First-principles data

- AsNb3P2 (Imm2): LAK electronic DOS in a window of about ±0.4 eV centered on the Fermi energy 0.221 states/eV per atom
- H2Li2O5Se (P21): RPBE (remark: doubtful: it includes the strain energy of another functional's geometry) formation energy -1.22 eV atom⁻¹ [experimental value: formation enthalpy = -1420 kJ/mol (single crystal, 298.15 K, solution calorimetry)]